Simulation summary

| Compound | Symmetry | System | Functional | Remark | Net spin on the atom (in its Voronoi cell) [electrons] |
|---|---|---|---|---|---|
| 4H-SiC | P63mc | Al on Si's site next to Sc on Si's site, 4H polytype, charge -1, spin 1/2, on the hexagonal site of Si and the quasi-cubic site of Si, about Cs symmetry, nucleus: Si with 4 C at 1.87 to 1.89 Å, 4.5 Å from the atom with the most spin, mean of 2 alike | PBEsol on HSE06 geometries | - | 0.009 |
| orthorhombic hafnium dioxide | Pca21, no. 29 | tantalum-magnesium pair (Ta_Hf–Mg_Hf), charge 0, spin 1/2, about C1 symmetry, nucleus: Hf with 7 O at 2.02 to 2.26 Å, 2.24 Å from the atom with the most spin | r²SCAN on HSE06 geometries | this charge is never the stable one; the electron may be partly the host's own | -0.010 |